We ran rev-vdW-DF2 on the reaction ZrCl3* → ZrCl2* + Cl* on Al-terminated D023-ZrAl3(110) and found that its Zr-Cl distance in the transition state (breaking bond) is 3.37 Å, its magnitude of the transition state's imaginary frequency (rigid slab) is 90 cm-1, its net Bader charge on the adsorbate in the transition state is -1.16 e and its zero-point correction to the forward barrier is -0.01 eV.